Calculated properties

(111) face of bare silver, ordered monolayer of the sulfonic acid C8H18O3S (R-SO3H → RSO3* + ½ H2, R = octyl), 3.97 molecules/nm², 2 per cell; optB88-vdW on rev-vdW-DF2 geometries (remark: this kind of calculation missed its lab check; such changes were mostly too negative; noisy by about 0.05 eV); change in work function after coating (Δφ): -0.99 eV
hydrogen interstitial in a-Ga₂O₃, mean of the samples; r²SCAN + transition-state theory (remark: a learned potential made the glass; the activation energy is too high, to judge by measurements); log₁₀ D_eff (cm² s⁻¹) at 100 °C, accounting for trapping in charge state -1, with the Fermi level at the conduction-band minimum: -17.8; log₁₀ D_eff (cm² s⁻¹) at 200 °C, accounting for trapping in charge state -1, with the Fermi level at the conduction-band minimum: -14.4; log₁₀ D_eff (cm² s⁻¹) at 300 °C, accounting for trapping in charge state -1, with the Fermi level at the conduction-band minimum: -12.2; log₁₀ D_eff (cm² s⁻¹) at 400 °C, accounting for trapping in charge state -1, with the Fermi level at the conduction-band minimum: -10.6
wurtzite AlN (space group P63mc), Ca on Al's site next to O on N's site, charge +1, spin 1/2, about C1 symmetry, nucleus: Al with 4 N at 1.86 to 1.94 Å, 1.94 Å from the atom with the most spin; HSE06 (remark: the isotropic part lacks core polarization); ²⁷Al Fermi contact coupling A_iso: -21.8 MHz; axial part b of the aluminum-27 hyperfine interaction (A∥ = A_iso + 2b): 1.04 MHz
amorphous In-Ga-Zn oxide (In:Ga:Zn = 1:3:2), Ga atom (bonded to 5 O; 3.06 Å from the defect) at interstitial H (charge -1; as H on metal; nearest metals Ga at 1.6 Å, Zn at 1.8 Å, Ga at 3.1 Å, In at 3.2 Å and Ga at 3.3 Å); r²SCAN (remark: not checked against measurements; a learned potential made the glass; usually not the lowest form at this charge; without the cell's charged background, about 0.2 eV higher per unit of positive charge; with the core hole its sign may differ); Ga 1s BE shift (initial state only) vs. mean Ga BE of the defect-free film: 0.25 eV; Ga 1s binding energy shift in the initial-state approximation, relative to the same atom without the defect: 0.20 eV
monoclinic zirconium dioxide, hafnium–gallium complex (HfZr–GaZr), charge 0, spin 1/2, about C1 symmetry, nucleus: O with 1 Ga at 2.17 Å and 2 Zr at 2.28 to 2.29 Å, with the most spin; DD-PBE0 on HSE06 geometries (remark: a lower, rearranged state exists); ¹⁷O Fermi contact term: -44.6 MHz; uniaxial hyperfine constant b of the oxygen-17 nucleus (A∥ = a + 2b): -127 MHz; ¹⁷O quadrupole coupling constant: -14.3 MHz; site spin magnetisation (Voronoi-cell integration): 0.872 electrons
wurtzite GaN (space group P63mc), P on N's site next to a vacancy of Ga, charge -3, atom: N with 3 Ga at 1.84 to 1.85 Å, 2.2 Å from the defect; r²SCAN ΔSCF (remark: such values missed their lab check); binding-energy shift of the N 1s photoemission peak from its position in the defect-free material: -2.57 eV; initial-state component of the nitrogen 1s XPS chemical shift, referenced to the defect-free host: -2.57 eV; screening contribution to the N 1s binding-energy shift with respect to the pristine crystal: 0.00 eV
hydroxylated monoclinic HfO2(-111), with 2.3 terminal OH and 2.3 bridging OH per nm², band of the antisymmetric Si-Cl stretch of Cl bonded to Si (2 modes per cell) at the reacting site after the step O-H* + Si2Cl6 → O-Si(SiCl3)Cl2* + HCl (SiCl3 = trichlorosilyl), 1.3 nm² cell; rev-vdW-DF2 (remark: such values missed their lab check in r2SCAN+rVV10; the product may have lower forms); harmonic band position averaged over modes with intensities as weights: 549 cm-1
amorphous SiO₂ surface carrying 4.1 × 10¹⁴ OH/cm², band of the O-H stretch of hydrogen-bonded OH bonded to Si (the 2nd highest in wavenumber of 3 such; one mode per cell) at the reacting site after the step O-H* + SiMe3(OMe) → O-SiMe2(OMe)* + CH4, cell area 1.5 nm²; r²SCAN+rVV10 (remark: such values missed their lab check in r2SCAN+rVV10; one small patch, and a learned potential made the glass; the product may have lower forms); ω_harm: 3368 cm-1; harmonic frequency with H replaced by D: 2457 cm-1
wet-etch step in which H₃PO₄ in water breaks the Ge-O bond of the GeO₂ cluster model Ge(OGeH₃)₂(OH)-OGeH₃, 3 extra explicit H2O, [etchant] = 1 M, associative pathway; ωB97M-V/SMD//B3LYP-D4 (remark: this method missed its lab check); Gibbs free energy barrier at 25 °C (largest rise from the reactants or any preceding minimum): 40.4 kJ mol⁻¹; log10 of the per-bond transition state theory rate in s⁻¹ at 25 °C in 1 M etchant: 5.7; log10 of the bimolecular Eyring rate constant per bond (L mol⁻¹ s⁻¹, 25 °C, dilute limit): 5.7
diffusion of subsurface H toward the stepped Ru(10-15) surface, the weakest-bound atom of a 9.9 H atoms/nm² adlayer (10 per cell), others kept on the surface, from its most stable site 2.15–4.3 Å deep to its most stable site within 2.15 Å below the surface, tunnelling neglected; BEEF-vdW + harmonic transition-state theory on rescaled rev-vdW-DF2 geometries and vibrations (remark: not checked against measurements); log₁₀[k(200 °C)/s⁻¹]: 5.2; log₁₀[k(300 °C)/s⁻¹]: 6.5; log₁₀[k(400 °C)/s⁻¹]: 7.5
H-terminated Ge(110) (one H per surface Ge atom), etch step (*Ge)(*GeH)2Ge(CH3) + HCl(g) → (*Ge)(*GeH)GeCl(CH3) + *GeH2 (HCl breaking the Ge-Ge chain bond), 1.36 nm² surface cell; r²SCAN+rVV10; dipole change Δμ per cell along the outward surface normal (TS minus starting surface): -0.73 e Å; Hirshfeld charge of the reacting Cl in the TS: -0.40 e; Hirshfeld charge of the reacting H in the TS: -0.06 e; Δμ_⊥ per cell (initial surface → adsorbed products, outward positive): -0.30 e Å
4H-silicon carbide, substitutional manganese on the silicon site (MnSi), -1 charge state with 4 unpaired electrons, at the Si k site of the 4H polytype; r²SCAN (remark: rough, as its electronic state depends on the k-points); manganese–carbon distance for the 4 closest carbon neighbors: 2.01 angstrom
oxygen-deficient Hf₀.₅Zr₀.₅O₂ in the antipolar Pbca phase, with 3.12% of oxygen sites empty and no charge compensation, in-plane lattice fixed to the polar phase's (001) plane at -2% biaxial strain, most stable orientation of this phase, one Hf₁₆Zr₁₆O₆₂ special quasirandom structure; HSE06 on r²SCAN+rVV10 geometries (remark: not checked against measurements); ΔE relative to the polar Pca2_1 film: -43.3 meV per formula unit
Mo(110)-(2×1)-O with O in threefold hollows at half-monolayer coverage, band of the symmetric Mo-O stretch of O bonded to three Mo (8 modes per cell), cell area 1.1 nm²; rev-vdW-DF2 (remark: not checked against measurements); infrared band strength per cell for out-of-plane polarisation: 35 km/mol
non-crystalline In-Ga oxide of metal composition In:Ga = 2:1, In atom (bonded to 7 O; to 6 O without the defect; 3.64 Å from the defect) at interstitial H (charge -1; as a hydroxyl; nearest metals In at 2.5 Å, In at 2.7 Å, In at 2.7 Å, In at 2.7 Å and In at 2.8 Å); LAK on r²SCAN geometries (remark: such values missed their lab check, which had only other elements; a learned potential made the glass; metals trap two of the electrons, and in HSE06 such forms are almost never as stable as charge +1; includes a lasting rearrangement of the glass; the sign means little, as η is near 1); quadrupole coupling constant C_Q of ¹¹⁵In: -158 MHz
single Cu_N substitution 2.1 Å below the (100) surface of TiN; RPBE on rescaled rev-vdW-DF2 geometries (remark: the same calculation in rev-vdW-DF2 missed its lab check on pure metals; reference state: run without spin, though it may be magnetic); energy of the impurity at this site relative to the same kind of site 4.3 Å deep (negative means more stable here): 0.10 eV
reaction SiN(CH3)2* → N(CH3)2* + Si* on Ru/Si-terminated CsCl-type RuSi(110) precovered with 6.2 C per nm², surface cell area 0.97 nm²; harmonic transition-state theory on r²SCAN+rVV10//rev-vdW-DF2 (remark: the same calculation in rev-vdW-DF2 missed its lab check on clean surfaces' barriers; the surface itself rearranges; the saddle has no imaginary mode on a rigid slab; the layer rearranges into a higher form than its reference, and a lower one may exist; may include a further rebuilding of the surface; the barrier may be too low, as DFT didn't follow the whole path; the saddle is mainly another motion than the bond's breaking); log10 of the backward rate constant in site⁻¹ s⁻¹ at 300 °C and unit coverages: -0.8
monoclinic HfO₂(001)/amorphous SiO₂ stack, O atom (bonded to 2 Si at 1.64 Å with an angle of 136°; 4.6 Å from the defect's centre; 4.1 Å into the amorphous SiO2 from the other interface) at an O vacancy (charge 0; 6.2 Å into the amorphous SiO2 from the interface) in a stack; r²SCAN ΔSCF on HSE06 geometries (remark: atoms' shifts narrowly missed their lab check; one small model of the interface; includes this model's interface dipole); ΔBE of O 1s (reference: mean line inside monoclinic HfO₂, defect absent): 1.82 eV
zinc-blende ZnSe (space group F-43m), interstitial Se, net spin 1 μB at charge +1 and 0 μB at charge 0; HISS + one-dimensional multiphonon theory with HSE06 coupling (remark: from an extrapolated curve; such values missed their lab check badly, and real capture can be far faster); direct MPE hole capture cross section at 300 K (initial charge 0): 2.5e-16 cm²
α-AlF₃(01-12) at its fivefold-coordinated site, ligand transfer F* + SiCl3(CH3) → Cl* + SiFCl2(CH3), which hands Cl to a top Al atom (originally bonded to 5 F), 1.92 nm² surface cell; r²SCAN+rVV10 (remark: the ligand ends on another atom); zero-point energy correction to the reaction energy, from separated reactants to separated products: 0.00 eV
Si (space group Fd-3m), interstitial Si at the 90° Shockley partial, Burgers vector 1/6⟨112⟩, line along ⟨110⟩, glide plane (111), core structure: glide set, with the single-period reconstruction, one defect per 15.4 Å of line; r²SCAN (remark: this method missed its lab check; may include the metastable core's own relaxation); segregation energy from the bulk (charge state +2) to the dislocation core (charge state 0), Fermi level at mid-gap, sign chosen so that positive means attraction: 2.03 eV; dislocation binding energy of the defect with charge 0, positive if attractive: 2.15 eV; dislocation binding energy of the defect with charge -1, positive if attractive: 2.40 eV
amorphous In-Ga-Zn-O (In:Ga:Zn = 1:2:1), O atom (bonded to 2 Ga and 1 Zn; 2.64 Å from the defect) at an O vacancy holding two H (charge 0; as two H on metals; the missing O was bonded to 2 In, 1 Ga and 1 Zn; nearest metals Zn at 2.1 Å, In at 2.2 Å, Ga at 2.3 Å, In at 2.4 Å and In at 3.3 Å); HSE06 on r²SCAN geometries (remark: such values missed their lab check; a learned potential made the glass); C_Q (e²qQ/h) of ¹⁷O: 6.26 MHz
the reaction TiBr2* + H* → TiBr* + HBr* on Si/Ti-terminated C54-TiSi2(131) (axes a < b < c); rev-vdW-DF2 (remark: this method missed its lab check; no saddle, and the path may rise further); peak energy of the proposed reaction pathway with respect to the separately adsorbed reactants: 2.73 eV
praseodymium-doped ZrO₂ in the polar Pca2_1 phase, Pr on 12.5% of cation sites with compensating V_O on 3.12% of O sites, no applied stress, random alloy modelled by one Zr₂₈Pr₄O₆₂ SQS, single-domain, axis convention: 1 the longest axis, 3 parallel to P on the fluorite-referenced branch; r²SCAN (remark: not checked against measurements; the polar phase is strongly distorted); second-order elastic constant C44: 66 GPa; second-order elastic constant C55: 55 GPa; second-order elastic constant C66: 74 GPa
clean (0001)-oriented α-Al₂O₃ surface, F atom (bonded to Si, and to Al of the surface) of intact adsorbed SiF2, surface coverage 0.73 nm⁻²; HSE06 ΔSCF on r²SCAN+rVV10 geometries (remark: its lab check passed, but had no case like this; partly dissociated, with a bond stretched by over 18%; at best metastable, as a reacted form is lower); F 1s BE (vs. E_vac of the adsorbate-free surface, one-point calibration to experiment): 691.66 eV
zincite (zinc(II) oxide), substitutional rhenium on the zinc site (ReZn), charge +2, spin 3/2, about Cs symmetry, nucleus: Zn with 4 O at 1.90 to 2.15 Å, 3.02 Å from the atom with the most spin; HSE06; ⁶⁷Zn quadrupolar coupling constant C_Q: 36.9 MHz; nuclear quadrupole coupling asymmetry η: 0.38; site spin magnetisation (Voronoi-cell integration): 0.009 electrons; s-orbital spin population in the atom's PAW sphere: 0.004 electrons; site-projected net spin of p character (PAW sphere): 0.001 electrons; integrated d spin density inside the atomic PAW sphere: 0.003 electrons
initially bare tetragonal SrTiO3(001), SrO-ended, after adsorbing 14.9 HF per nm², 1.21 nm² cell; r²SCAN+rVV10 (remark: a rebuilt layer, which a real surface needn't reach; from a provisional projection); mean ICOHP of the intact back bonds to Sr, Ti before the modification (surface O bonded to 1 H of the added atoms): -2.81 eV; mean ICOHP of the intact back bonds to Sr, Ti after the modification (surface O bonded to 1 H of the added atoms): -1.77 eV
ZrSiO4 (space group I41/amd), N on O's site next to P on Si's site, charge -2, Cs symmetry; r²SCAN; P-N bond distance at the defect site: 1.567 angstrom; net integrated spin magnetization: 0 Bohr magnetons
short-circuited TiN(111)/Al₀.₆₇Sc₀.₃₃N(0001)/TiN(111) capacitor with a wurtzite film and Ti-terminated electrodes, 8 cation planes thick, ordered alloy with zigzag chains of the rarer cation, rock-salt TiN strained to fit the film, abrupt single-domain model, with W in place of the metal of the electrode's first plane at its top interface, at the top electrode; LDA on r²SCAN+rVV10 geometries (remark: the same calculation in r2SCAN+rVV10 missed its lab check; the electrode is strained by up to 5.6%; an electrode reconstructed; includes any change in the interface's bonding); change in electron barrier height on polarisation reversal (pointing away from the electrode minus towards it): -0.62 eV
C (carbon) (space group Fd-3m), substitutional cadmium (CdC), spin-polarized, total moment 1 μB at charge state -1 and 0 μB at charge state -2; HSE06; E(-/2-) - E_VBM: 3.48 eV; E_CBM - E(-/2-): 1.81 eV
the reaction SiH3Cl* → SiH3* + Cl* on Si-terminated TaSi2(10-12) precovered with 11.8 Si per nm², 1.53 nm² cell; RPBE//rev-vdW-DF2 (remark: it binds differently on the clean surface); ΔE_a,app (covered − clean), with gas-phase reference states: 0.72 eV
reaction Co(CH3C(O)CC(CH3)O)(acac)2* → Co(acac)2* + CH3C(O)CC(CH3)O* on Co/Si-terminated CoSi2(110), acac: acetylacetonate; optB88-vdW//rev-vdW-DF2 (remark: this method puts whole depositions too far uphill; the surface itself rearranges); energy of reaction with all species adsorbed separately: -0.90 eV